Simulation summary

FeI₂ (C2/m, no. 12) | r²SCAN+U+rVV10 | m*h,b 0.55 m0 | effective hole mass along a direction 14° from the a axis 1.5 m0 | hole effective mass at 14° from the c* axis 4.0 m0